Q: What does r2SCAN give for rhombohedral K$_{3}$YI$_{6}$ (R-3, No. 148) (remark: doubtful)?
A: The conduction-band effective mass is 2.98 m_0.

Q: What does PBEsol give for cubic MgTe (magnesium telluride) (F-43m, No. 216)?
A: The average high-frequency dielectric constant is 5.605, the direction-averaged n(0) is 2.368 and the refractive index difference n$_{e}$ − n$_{o}$ is 0.000.

Q: What does HSE03 give for tetragonal Sc$_{2}$AuIn (P4/mmm, No. 123) (under 1 GPa) (remark: doubtful)?
A: The Fermi-surface average of v$_{F}$ is 5.577 10⁵ m/s.

Task: estimate the optPBE-vdW result for orthorhombic Mo$_{3}$WIr$_{2}$Ni$_{2}$ (Fmm2, No. 42).
Answer: volume 14 Å³/atom